Calculated properties

When orthorhombic ordered Hf1.5Ti0.5CrSi2 (space group Amm2) (uniaxial strain ε = +2% along [100]) is calculated with DFT (r2SCAN), the unit-cell edge length a is 3.829 Å, the b-axis length is 9.113 Å, the lattice parameter c is 8.938 Å, the volumetric mass density is 8.516 g/cm3, the mean nearest-neighbor separation is 2.485 Å and the minimum first-shell coordination distance d_min of Ti is 2.540 Å.

We ran rMS-RPBEl on orthorhombic CdHg3PbSe5 (space group Imm2) (remark: doubtful: it includes the strain energy of another functional's geometry) and found that its ΔEf is -0.25 eV per atom.

We ran DFT (r2SCAN) on BaMgZnGa2 (space group C2) and found that its electronic density of states near the Fermi level (within about 0.4 eV) is 0.427 states/eV per atom and its configurational energy (I-4m2 ordering taken as zero) is -6.333 meV per atom.

When trigonal ordered Mg0.25Cd0.5Zn0.25Te (space group P3m1) is calculated with PET-OMAD-S (machine-learned potential), the C44 is 12.04 GPa, the polycrystalline Poisson's ratio ν (Hill average) is 0.341, the polycrystalline longitudinal elastic wave velocity vl is 3.349 km/s, the polycrystalline transverse sound velocity is 1.645 km/s and the Debye temperature from elastic constants is 172.5 K.

We ran DFT (PBEsol) on MgV4Co5 (space group P4/mmm) and found that its theoretical bandgap is 0.00 eV.

We ran vdW-DF-cx on C3Se8 (space group P-1) (at 1 GPa) and found that its theoretical Eg^dir is 1.290 eV.

We ran mBEEF on cubic Cu3MoTe4 (space group P-43m) and found that its atomic volume is 25.6 A^3/atom.

We ran SevenNet-0+D3(BJ) (machine-learned potential) on rhombohedral CdO3Sn (space group R-3c) and found that its lowest optical phonon frequency at Γ (imaginary shown as negative) is -65.91 cm-1.